DFT results

PET-OMAD-S (machine-learned potential) run on GaB4AsSb4 (Cm), -3.6% equibiaxial strain in (001) finished: elastic strain energy = 28.76 meV per atom, mean in-plane stress σ∥ (positive = tensile) = -7.138 GPa
GGA-PBEsol run on Zr6AlGaN2 (Amm2) finished: average volume per atom = 17 A^3/atom
HSE run on Rb2MnFeC6N6 (Fm-3m), -0.5% uniaxial strain along [111] finished: largest on-site spin moment = 1.003 Bohr magnetons
r2SCAN+rVV10 run on PtMoTe4 (C2/m) finished: theoretical density = 8.546 g cm⁻³, average nearest-neighbor distance ⟨dNN⟩ = 2.710 angstrom, unit-cell edge length a = 13.49 angstrom, b lattice parameter = 3.750 angstrom, lattice parameter c = 7.060 angstrom, β angle of the conventional unit cell = 119.3 degrees
TPSSh run on Ge5H10N2Te2 (C2/c), 6 GPa finished: calculated band-gap energy = 2.5 eV
r²SCAN run on MgIn2SiN4 (I-42m), +2.4% equibiaxial strain in (001) finished: electron band mass = 0.20 m0
r2SCANh run on In4Ga2P5As (P3m1) finished: calculated band-gap energy = 1.0 eV
GGA-PBEsol run on TaFe6Ga (P4/mmm), under uniaxial strain of +1.5% in the [001] direction finished: average volume per atom = 12 A^3/atom